First-principles data

Compound  Space group  Method  Result
ordered AlP₀.₅Sb₀.₅  No. 160  DFT-PBE  lowest optical phonon at the zone centre (negative if imaginary) 74.83 cm⁻¹
Ga₂SbBi  No. 99  PBE+D3(BJ)  volume 24.8 Å³/atom